First-principles data

AuAlS3 in Pmma
functional: derived from a calculation of effective masses (r2SCAN on HSE06+D3's structure, without spin-orbit coupling)
hole mass in the lightest direction within the layers in r2SCAN: 0.48 mₑ
ratio of the heaviest to the lightest hole mass within the layers in r2SCAN: 12.4